According to DFT (PBEsol), NaCl-type MgO with 8 Be substituted for Mg per 16 formula units (one special quasirandom structure, stress-free, space group P1, pseudo-cubic axes ordered a ≤ b ≤ c) (remark: not checked against measurements; the rock-salt cell is probably only metastable; the rock-salt cell is far from its ideal form; includes local shifts around the defects) has a mean polar off-centring of magnesium along the a axis of 0.081 Å, a b component of the average Mg polar displacement of 0.082 Å, a site-averaged Mg polar displacement δc of 0.045 Å and a polarization estimated from nominal ionic charges of 40.6 μC/cm2.